Computed values

CuPt-type In0.5Ga0.5As(11-20) slab, 12.5 Å thick film; r²SCAN+D4; calculated direct gap Eg,dir: 1.067 eV [experiment: In0.5Ga0.5As (alloy, F-43m): band gap = 0.72 eV (polycrystal, 300 K, direct, n = 5e16 to 2.5e18 cm-3, photoconductivity)]
BiSbSeTe2 (C2/m), two-dimensional crystal, layer count 1; HSE06; calculated direct gap Eg,dir: 1.378 eV
BiSbSe3 (R3m), two-dimensional crystal, 2L; optB86b-vdW; calculated direct gap Eg,dir: 0.412 eV
ordered Sc0.5Al0.5N, slab model of the (11-20) surface, film thickness ~8 Å, {110}-oriented with respect to the parent cubic axes, In in place of the outermost Al; HSE06; calculated direct gap Eg,dir: 1.402 eV
MgSc2GeO6(0 1 0) slab (P21/c), 10.6 Å thick film; LDA; calculated direct gap Eg,dir: 3.041 eV
rock salt CaS(0 0 1) slab (Fm-3m), 11.3 Å thick film; HSE06; calculated direct gap Eg,dir: 3.508 eV [experiment: bulk CaS (NaCl structure, Fm-3m): smallest direct gap = 5.34 eV (2 K, at X)]
WZ GaAs(10-10) slab, 10.4 Å thick film; HSE06@PBE; calculated direct gap Eg,dir: 1.657 eV [experiment: bulk GaAs (zincblende, F-43m): band gap = 1.4 eV]
corundum-type In2O3 (R-3c); HSE06@PBE; calculated direct gap Eg,dir: 2.695 eV [experiment: In2O3 (Ia-3): band gap = 2.6 eV]
SnGe2Se2Te(11-20) slab (P3m1), 8.3 Å thick film; HSE06@PBE; calculated direct gap Eg,dir: 1.282 eV
wurtzite InN (P63mc), (11-20) surface, 9.0 Å film; AM05; calculated direct gap Eg,dir: 0.413 eV [experiment: bulk InN (P63mc): band gap = 0.7 eV (300 K, direct)]
ordered Ga0.5Al0.5N(11-20) slab (P3m1), 6.3 Å thick film; PBE0@PBE; calculated direct gap Eg,dir: 4.128 eV
ordered Al0.5In0.5CuO2(11-20) slab (P-3m1), 7.8 Å thick film; LDA; calculated direct gap Eg,dir: 0.218 eV